DFT results

[PBEsol] tetragonal TiGaAl (P4/nmm, no. 129) (remark: without LO-TO splitting): highest phonon wavenumber at q = 0 (without LO–TO splitting) = 372 cm-1
[LDA] tetragonal LaBiO₄ (I4₁/a, no. 88): electron band mass = 0.41 m_e
[LDA] orthorhombic InAl₂PAs₂ (Imm2, no. 44), at 0.5 GPa: cell volume per atom = 23 Å³/atom
[mTASK] tetragonal RbAuSe₂ (P4/mbm, no. 127): electron band mass = 0.76 m_e
[HISS] hexagonal SrPt₃In₂ (P6/mmm, no. 191): DOS near EF (about ±0.2 eV) = 0.258 states/eV per atom, isotropic shear modulus μ (Hill approximation) = 60.97 GPa, isotropic Young's modulus in the Voigt–Reuss–Hill (VRH) scheme = 156.4 GPa, C11 = 182.9 GPa, C12 = 60.19 GPa, C13 = 85.97 GPa
[WC] tetragonal BaAg₂Sn₂ (I4/mmm, no. 139): DOS near EF (about ±0.2 eV) = 0.372 states/eV per atom
[HSE06] tetragonal MnPdNi₂ (P4/mmm, no. 123) (remark: doubtful: it relaxed to a cell whose proportions differ from the given one's by over 8%): calculated bandgap = 0.0 eV
[r2SCAN] rhombohedral Pb₃Sn₂Se₄Te (R3m, no. 160) (remark: doubtful: the cell's symmetry or starting geometry may have kept it from a lower structure): calculated bandgap = 0.4 eV